Simulation summary

compound	system	theory	internuclear distance of the scissile In–N bond to the leaving group [Å]	indium–fluorine distance in the new bond [Å]	new bond–leaving group bond angle [degrees]
intermediate of the InCl₂(H₂O)-NHIn(OH)₂(H₂O) + HF reaction (InN cluster model, In–N cleavage, in water)	3 further explicit waters, etchant at 1 mol/L, a path on which the metal first binds the new group; at this point: with the bond whole and a new group other than water on the metal	B3LYP-D4/C-PCM	2.221	2.136	88